Within SevenNet-l3i5 (machine-learned potential), TaAlO4 (P1, #1) (Cm site ordering, fraction of unlike pairs = 62%) is found to have an energy relative to the Cmc21 order of -66.38 meV/atom.